DFT results

Compound  Method  Remark  Barrier height from the separately adsorbed reactants [eV]
reaction Al(CH₃)₂Cl* + NiCl₂* → Al(CH₃)₂Cl₂* + NiCl* on the Al/Ni-terminated NiAl(110) surface  rev-vdW-DF2  this method missed its lab check; further bonds break past the saddle  0.25